Simulation summary

compound; space group; functional; CBM effective mass [m_0]; observed
cesium vanadium chloride Cs2VCl4; I4/mmm, tetragonal; r²SCAN+U+rVV10; 1.70; -
strontium copper oxide Sr3Cu2O5; Immm, orthorhombic; DFT (r2SCAN); 4.90; -
Ra2YCu2CoO7; Pmmm, orthorhombic; r²SCAN+U; 0.68; -
AsOBr; C2; r²SCAN+rVV10; 0.62; -
KCO2N3; P21/c; DFT (r2SCAN); 6.40; -
zirconium titanium oxide Zr5Ti7O24; P2, monoclinic; DFT (r2SCAN); 8.70; -
silver rhodium chloride AgRhCl4; C2/m, monoclinic; r²SCAN+rVV10; 1.70; -
C16H13BrO; P-1; r²SCAN+rVV10; 9.60; -
cesium sodium tungsten chloride Cs2NaWCl6; Fm-3m, cubic; r²SCAN+U+rVV10; 0.87; -
yttrium copper oxide Y2Cu2O5; C2/m, monoclinic; DFT (r2SCAN); 4.40; -
RbLiP2O6; Fdd2; DFT (r2SCAN); 0.54; -
tin oxide Sn5O6; P21/c, monoclinic; r²SCAN+rVV10; 0.61; -
bismuth gallium selenide BiGaSe3; Ama2, orthorhombic; r²SCAN+rVV10; 0.26; -
La2NIBr2; C2/m; r²SCAN+rVV10; 2.40; -
C6H16Cl4CoN2; C2/c, monoclinic; r²SCAN+rVV10; 37.00; -
Na4SeO5; P-1; DFT (r2SCAN); 0.59; -
ZnIrSbO6; P42nm, tetragonal; DFT (r2SCAN); 3.00; -
titanium oxide TiO2; Pbcn, orthorhombic; DFT (r2SCAN); 1.90; TiO2 (anatase, I41/amd): electron mass 1 m_e (single crystal)
K2Co(SeO4)2·2H2O; P-1; r²SCAN+U; 0.62; -
CsK2ZrCl8; P2/m; r²SCAN+rVV10; 0.21; -
Ba2Ca2Cu3HgO8; P4/mmm; DFT (r2SCAN); 0.88; -
cubic CaZrF6; -; DFT (r2SCAN); 4.30; -
potassium silver gallium fluoride K2AgGaF6; Fm-3m, cubic; DFT (r2SCAN); 0.50; -
C12H13N5O2S; P-1, triclinic; r²SCAN+rVV10; 11.00; -
NaBa4B10O18ClF2; P21/c; DFT (r2SCAN); 0.84; -
ordered Sr0.25Ca0.75O; Pm-3m, cubic; DFT (r2SCAN); 0.57; -
RbPbBr3; Cmcm; r²SCAN+rVV10; 0.60; -
Zn4(P2Se6)3; C2/m, monoclinic; r²SCAN+rVV10; 1.90; -
Ba2ZnTe2F2; P-4m2, tetragonal; r²SCAN+rVV10; 0.31; -
Th2PON; P3m1, trigonal; DFT (r2SCAN); 1.20; -
cesium mercury selenide Cs2Hg3Se4; Ibam, orthorhombic; r²SCAN+rVV10; 0.24; -
SrCaYRuO6; Pc, monoclinic; DFT (r2SCAN); 5.80; -